| Crystal | System | Method | Remark | Result |
|---|---|---|---|---|
| 5-layer WSe2 with the layer registry AbA/BcB/CaC/BcB/CaC | registry given bottom first, anions in caps | optB86b-vdW | not checked against measurements; sensitive to the choice of valence shells | interlayer binding energy (per interface) 24.83 meV/Å² |
| a 4-layer stack of GaS in AbbA BccB AbbA BaaB stacking | sites lettered from the bottom, anions in capitals | r2SCAN+rVV10 | not checked against measurements | interlayer binding energy (per interface) 15.58 meV/Å²; electrostatic potential step (vacuum above minus below) 0.5 mV; out-of-plane 2D polarization (positive upward) 0.004 pC/m |